Calculated properties

TaMgN2 (R-3m, No. 166) by DFT (r2SCAN) → V/N 10.3 Å^3/atom
CrOs3B8 (P63/mmc) by DFT (r2SCAN) → room-temperature resistivity 9.4 micro-ohm cm
Sr21La6O26 (Fm-3m), (100) surface by DFT (r2SCAN) → work function Φ 2.69 eV
gadolinium indate (R-3, No. 148), temperature: 300 by Boltzmann equation in PET-OMat, on a structure that the potential relaxed and DFT didn't → mean LTC at room temperature (phonon Boltzmann equation, machine-learned force field) 6.92 W/(m·K), BTE-calculated κ_latt in the direction of easiest heat flow at room temperature (ML interatomic potential) 7.14 W/(m·K), smallest principal value of the MLIP-based BTE lattice thermal conductivity tensor at room temperature 6.47 W/(m·K), ratio of maximum to minimum directional lattice thermal conductivity at room temperature from the Boltzmann transport equation with a machine learning interatomic potential 1.10, isotropic average of κl at room temperature in the absence of isotopic disorder (MLFF-based Boltzmann transport calculation) 6.94 W/(m·K), average phonon broadening relative to mode frequency at room temperature from the BTE with a machine-learning force field 2.66 %
Mg2Pd (P6222), (11-21) surface by DFT (r2SCAN) → work function Φ 3.94 eV
tripotassium vanadate (Pnma, No. 62) by r²SCAN+rVV10 → magnetization M 0.00 μB per atom
In5Te6 (R-3m, No. 166) by r²SCAN+rVV10 → ρ 6.63 g cm⁻³, energy relative to competing phases 29 meV atom⁻¹, atomisation energy per atom 2.97 eV per atom, Fermi-level density of states 0.34 per eV per atom
AlBeBS4 (I-4, No. 82) by DFT (r2SCAN) → V/N 16.9 Å^3/atom
Ga2Li (Imma, No. 74) by DFT (r2SCAN) → heat of formation -0.27 eV per atom
Rh2CaO4 (Fd-3m, No. 227) by DFT (r2SCAN) → bulk elastic modulus 175 GPa
BiLa3O7 (Cmcm, No. 63) by perturbation theory (r²SCAN) → high-frequency dielectric constant used as input to AMSET 4.6
CuBeAuSnTe4 (I-4), temperature: 300 by Boltzmann equation in r²SCAN+rVV10 → mean relative phonon linewidth at room temperature (BTE, r2SCAN) 3.41 %, wave-like tunneling fraction of the lattice thermal conductivity at room temperature from the Boltzmann transport equation with r2SCAN 4.48 %
Lu4GeAs3 (Pm-3m), start: r²SCAN by G0W0 from r²SCAN → G0W0 electron lifetime at 2 eV 10.8 fs, single-shot GW inelastic MFP of excited electrons at 2 eV 9.5 nm, G0W0 hole lifetime at 2 eV 5.4 fs, hot-hole inelastic mean free path λh at 2 eV from one-shot GW 1.9 nm, single-shot GW inelastic MFP of excited electrons at 5 eV 1.8 nm
Zr2ScN3 (P-3m1, No. 164) by DFT (PBEsol) → bulk elastic modulus 250 GPa
DyBiSbAsSe6 (P21/m) by r²SCAN+rVV10 → heat of formation -0.71 eV per atom
TiMgB4 (P6/mmm, No. 191), spin-orbit: if heavy by phonons alone in r²SCAN, at 300 K → resistivity due to electron-phonon scattering at room temperature 6.86 micro-ohm cm, electronic mean free path ℓ at room temperature from r²SCAN, with any spin–orbit coupling correction included 29.7 nm